{"formula": "CoSi2(111)/Y2SiO5(20-1)", "xc": "r2SCAN+rVV10 with HSE06 band edges", "remark": "this method failed a lab check: a barrier's change between two metals on one substrate", "electron barrier height [eV]": 2.23, "hole barrier height [eV]": 4.33}
{"formula": "hexagonal Co(0001)/CdCl2(0001)", "xc": "r2SCAN+rVV10 with HSE06 band edges", "remark": "this method failed a lab check: a barrier's change between two metals on one substrate", "electron barrier height [eV]": 0.24, "hole barrier height [eV]": 4.62}